Simulation summary

When a Zn atom (bonded to 4 O; 2.80 Å from the defect) at interstitial H (charge +1; as a hydroxyl; nearest metals Zn at 2.4 Å, In at 2.6 Å, Zn at 2.6 Å, Zn at 2.8 Å and In at 2.9 Å) in amorphous InGaZnO4 of low density (5.24 g/cm³) is calculated with r²SCAN (remark: such values missed their lab check; a learned potential made the glass), the electric quadrupole interaction constant C_Q(⁶⁷Zn) is -22.1 MHz and the electric-field-gradient (EFG) asymmetry η is 0.65.
We ran r²SCAN on a Zn atom (bonded to 4 O; 2.52 Å from the defect) at interstitial H (charge +1; as a hydroxyl; nearest metals Zn at 2.5 Å, Zn at 2.5 Å, In at 2.8 Å, In at 2.9 Å and In at 3.1 Å) in amorphous In-Zn-O with In:Zn = 1:1 (remark: such values missed their lab check; a learned potential made the glass) and found that its electric quadrupole interaction constant C_Q(⁶⁷Zn) is 25.2 MHz and its electric-field-gradient (EFG) asymmetry η is 0.28.
When a Zn atom (bonded to 4 O; 3.83 Å from the defect) at an O vacancy holding one H (charge +1; as H on metal; the missing O was bonded to 3 In and 1 Zn; nearest metals Zn at 1.8 Å, In at 2.1 Å, In at 2.5 Å, In at 2.6 Å and Zn at 3.6 Å) in amorphous InGaZnO_x (In/Ga/Zn molar ratio 3/1/2) is calculated with LAK on r2SCAN geometries (remark: such values missed their lab check; a learned potential made the glass), the electric quadrupole interaction constant C_Q(⁶⁷Zn) is 14.0 MHz.